DFT results

ZrPt6Zn5 (Cmmm); r2SCAN; E_f -0.73 eV/atom
scandium rhodium antimonide ScRh3Sb2 (C2/m); r2SCAN; E_f -0.65 eV/atom
CrO5P (P-1); r²SCAN+U+rVV10; E_f -2.02 eV/atom
potassium europium copper chloride K2EuCuCl6 (I4/mmm); r²SCAN+rVV10; E_f -2.00 eV/atom
lanthanum cerium bromide LaCeBr6 (P-6); r²SCAN+U; E_f -2.27 eV/atom
InCsIBr (Pm); r²SCAN+rVV10; E_f -1.21 eV/atom
NiMnS3 (R-3); r2SCAN; E_f -0.63 eV/atom
BiPa3S8 (R-3m); r²SCAN+rVV10; E_f -1.46 eV/atom
intermetallic Zr2Co2Ag (P4/mbm); r2SCAN; E_f -0.16 eV/atom
NbCoRuGa (F-43m); r2SCAN; E_f -0.40 eV/atom
intermetallic ZrTiPdAu (P4mm); r2SCAN; E_f -0.56 eV/atom
silver mercury indium fluoride AgHgInF6 (P4_2nm); r2SCAN; E_f -2.02 eV/atom
intermetallic Y6Fe2Al (Immm); r2SCAN; E_f -0.07 eV/atom
Cs2PbICl3 (I4mm); r²SCAN+rVV10; E_f -1.81 eV/atom
intermetallic Mg2IrIn3 (P6_3/mmc); r2SCAN; E_f -0.10 eV/atom
cesium barium aluminum fluoride CsBa2Al2F11 (I4/mmm); r2SCAN; E_f -3.96 eV/atom
Sr3Cu3P4O16 (C2/c); r²SCAN+U; E_f -2.53 eV/atom
intermetallic La3Mg7In2 (R-3m); r2SCAN; E_f -0.23 eV/atom
intermetallic Pd6CuIn5 (Immm); r2SCAN; E_f -0.51 eV/atom
Na2NpTeO7 (Ama2); r2SCAN; E_f -2.15 eV/atom
TiNiIr (P63/mmc); r2SCAN; E_f -0.72 eV/atom
cadmium nickel oxide CdNi4O8 (R-3m); r²SCAN+U; E_f -0.92 eV/atom
lithium neodymium promethium selenide Li3Nd2PmSe6 (C2/m); r2SCAN; E_f -1.92 eV/atom
barium gallium iodide Ba5GaI4 (I4/m); r²SCAN+rVV10; E_f -1.41 eV/atom